Simulation summary

crystal, space group, case, functional, remark, result
SiMe3(NMe2) adsorbed on α-cristobalite SiO2(101) with 4.9 F per nm², -, "molecular adsorbate, areal density 0.61 nm⁻²", ωB97M-V//r2SCAN+rVV10, not checked against measurements, binding energy to the surface (negative if bound) -0.64 eV
amorphous gallium-zinc oxide (1:2 Ga:Zn), -, "O vacancy holding one H (charge 0; as H on metal; the missing O was bonded to 1 Ga and 3 Zn; nearest metals Ga at 2.0 Å, Zn at 2.0 Å, Zn at 2.3 Å, Zn at 2.6 Å and Ga at 3.5 Å)", LAK on r2SCAN geometries, not checked against measurements; a learned potential made the glass; this form is never the stable one in HSE06, "square root of the second central moment of the full EPR spectrum due to In, Ga and H hyperfine interactions 131.1 mT; rms EPR linewidth ΔB_rms (whole pattern, In, Ga and H hyperfine structure, top-contributing nucleus left out) 2.0 mT; unpaired-spin participation ratio relative to the cell size (about 160 atoms) 0.027"
triclinic ordered Hf0.5Zr0.5O2, P-1, "Cr on the Hf site, ordered alloy, elemental reference states for all atomic chemical potentials", HSE06, a hybrid suits this metal reservoir poorly; not checked against measurements, formation energy at the VBM for charge state -2 12.41 eV
the (11-23) twin boundary in WC-type MoP, -, -, r2SCAN + Landauer transport, this method missed its lab check on pure metals' clean boundaries, area-normalized resistance 1.65 fΩ m²; electron reflection coefficient R (mean) 54.2 %; specific Landauer conductance (per unit area) 0.3286 ×10¹⁵ S/m²